DFT results

With PBEsol, we obtain for Co2NiCu2 (C2/m) (-1% uniaxial strain along [010]) a density of states within about 0.2 eV of the Fermi level of 1.027 states/eV per atom, a spin polarisation near the Fermi level of -67.55 %, a largest spin moment on one atom of 1.548 μB, an energy relative to the unstrained cell of 0.826 meV/atom and a uniaxial stress, positive in tension of -2.714 GPa.
With rev-vdW-DF2, we obtain for GeSi2C2 (R3m, #160) a density of states within about 0.2 eV of the Fermi level of 0.125 states/eV per atom.
Calculations on V4TaIr5 (P4/mmm) with r²SCAN yield a density of states within about 0.2 eV of the Fermi level of 1.013 states/eV per atom.
With r²SCAN+SOC, we obtain for La2Ir3CuGa4 (P-4m2, #115) (biaxially strained by +2% in the (110) plane, cell otherwise fixed) a density of states within about 0.2 eV of the Fermi level of 0.685 states/eV per atom.
Calculations on Pb3BiO6 (R-3, #148) with OFR2 yield a density of states within about 0.2 eV of the Fermi level of 0.122 states/eV per atom.
Calculations on Pd6CoAl2 (Fmmm, #69) (biaxially strained by +2% in the (001) plane, cell otherwise fixed) with PBEsol yield a density of states within about 0.2 eV of the Fermi level of 0.831 states/eV per atom, a spin polarisation near the Fermi level of -59.85 %, a largest spin moment on one atom of 1.799 μB and a mean in-plane stress, positive in tension of 7.055 GPa.
Calculations on PtCo3Ni (R3m, #160) ([010] axis strained uniaxially by -1.5%) with HSE06 (remark: doubtful: the cell isn't fully relaxed) yield a density of states within about 0.2 eV of the Fermi level of 0.348 states/eV per atom, a spin polarisation near the Fermi level of -25.99 %, a largest spin moment on one atom of 2.311 μB, an energy relative to the unstrained cell of -8.448 meV/atom and a uniaxial stress, positive in tension of -0.532 GPa.
Calculations on LaCrC2 (Amm2, #38) (under 4 GPa) with BLYP yield a density of states within about 0.2 eV of the Fermi level of 0.371 states/eV per atom, a mean Fermi velocity of 2.480 10⁵ m/s, a spin polarisation near the Fermi level of 6.27 % and a largest spin moment on one atom of 1.386 μB.
With HSE12s, we obtain for Ca2LiIn3Al4 (P-4m2) (remark: doubtful) a density of states within about 0.2 eV of the Fermi level of 0.187 states/eV per atom.
Calculations on Pt5Cu (Amm2, #38) with LDA yield a density of states within about 0.2 eV of the Fermi level of 1.567 states/eV per atom.
Calculations on TaTiCo6 (Pmm2, #25) with r²SCAN (remark: doubtful) yield a density of states within about 0.2 eV of the Fermi level of 0.768 states/eV per atom, a spin polarisation near the Fermi level of -46.49 % and a largest spin moment on one atom of 1.613 μB.
Calculations on C15 ZrCo2 (Fd-3m) with LAK yield a density of states within about 0.2 eV of the Fermi level of 1.224 states/eV per atom.
With HISS, we obtain for CaPt2Au4 (I4/mmm) (+2.4% uniaxial strain along [110], other dimensions held) a density of states within about 0.2 eV of the Fermi level of 0.296 states/eV per atom.
Calculations on W3Ir2Ni (P4/mmm, #123) with HSE06 yield a density of states within about 0.2 eV of the Fermi level of 0.435 states/eV per atom, a shear modulus (Hill average) of 179.9 GPa, a Young's modulus (Hill average) of 458.4 GPa, an elastic constant C11 of 694.3 GPa, an elastic constant C12 of 110.6 GPa and an elastic constant C13 of 226.5 GPa.
With SCAN, we obtain for Nb3Au2 (I4/mmm) (+1% biaxial strain in the (001) plane) a density of states within about 0.2 eV of the Fermi level of 0.644 states/eV per atom.
With PBEsol+SOC, we obtain for UBC (Cmcm, #63) (biaxially strained by +2.4% in the (001) plane, cell otherwise fixed) a density of states within about 0.2 eV of the Fermi level of 1.577 states/eV per atom, an energy relative to the unstrained cell of 23.57 meV/atom and a mean in-plane stress, positive in tension of 12.39 GPa.
Calculations on Mn2CuNiSe4 (P-42m, #111) with WC yield a density of states within about 0.2 eV of the Fermi level of 0.486 states/eV per atom, a spin polarisation near the Fermi level of 99.85 % and a largest spin moment on one atom of 3.586 μB.
Calculations on TiFe2Al (P4/mmm, #123) with PBEsol+SOC yield a density of states within about 0.2 eV of the Fermi level of 0.962 states/eV per atom, a largest spin moment on one atom of 0.443 μB and a largest orbital moment on one atom, in size of 0.024 μB.
With r²SCAN, we obtain for RuWO5 (Amm2) a density of states within about 0.2 eV of the Fermi level of 0.235 states/eV per atom.
With LAK, we obtain for CuSnSb2 (I-42d, #122) a density of states within about 0.2 eV of the Fermi level of 0.514 states/eV per atom.
With HSE06+D3(BJ), we obtain for PbP (R-3m, #166) a density of states within about 0.2 eV of the Fermi level of 0.179 states/eV per atom and a mean Fermi velocity of 7.767 10⁵ m/s.
Calculations on TiPt3Au2 (Cmmm) with PBEsol yield a density of states within about 0.2 eV of the Fermi level of 0.481 states/eV per atom.
Calculations on W5V2 (I4/mmm, #139) with optB88-vdW yield a density of states within about 0.2 eV of the Fermi level of 0.517 states/eV per atom.
Calculations on Cr3Au5 (Cmmm, #65) (-3% equibiaxial strain in (001)) with r²SCAN (remark: not the ground state) yield a density of states within about 0.2 eV of the Fermi level of 0.472 states/eV per atom, a spin polarisation near the Fermi level of 25.69 % and a largest spin moment on one atom of 3.881 μB.